When ordered GaP0.6Sb0.4 in R3m, No. 160 is calculated with PET-MAD-S 1.6 (machine-learned potential), the volume is 23.5 Å³/atom.
When RbK2InCl4 in P2/m, No. 10 is calculated with r²SCAN, the volume is 32.7 Å³/atom.
We ran HSE on SrAu2Cd in R-3m, No. 166 and found that its lowest optical phonon at the zone centre (negative if imaginary) is 54.19 cm⁻¹.
When Ag4Zn2Ga in Cmmm, No. 65 is calculated with OFR2 (remark: doubtful: it includes the strain energy of another functional's geometry), the formation energy is 0.03 eV/atom.